First-principles data

At the r2SCAN+rVV10 level, a GeAs4Se8(311) slab (F-43m, no. 216) shows an E_surf of 0.30 J/m2.
According to r2SCAN+U, NiGeO3 (R-3) has a volume of 9.6 Å^3/atom.
At the HSE06 level, LiPtAsO5 (C2/c, no. 15) shows a computed band gap of 4.00 eV.
According to r2SCAN, for the best-conducting or the mean polarisation, Zr4S5 (C2/m, no. 12) has an energy of the lowest-lying plasmon mode for the most conducting or the mean polarization of 2.93 eV.
According to r²SCAN, Ag2InBS4 (I-4, no. 82) has a bulk modulus B of 74 GPa.
At the HSE06 level, AgAuO3 (C2, no. 5) shows a computed smallest direct gap of 2.05 eV.
According to r²SCAN, GaSi3C3N (Pm, no. 6) has an E_form of -0.40 eV atom⁻¹.
According to r²SCAN, La3YN4 (I-43m, no. 217) has a net magnetic moment μ of 0.00 μB per atom.